Calculated properties

Formula, Symmetry, Case, Theory, Remark, Axial hyperfine parameter b of ⁹¹Zr (defined by A∥ = a + 2b) [MHz]
monoclinic zirconia, P2₁/c, "La replacing Zr (LaZr), charge +1, spin 1, about C1 symmetry, nucleus: Zr with 7 O at 2.01 to 2.35 Å, 2.13 Å from the atom with the most spin", PBEsol on HSE06 geometries, "a lower, rearranged state exists; the isotropic part lacks core polarization", -0.77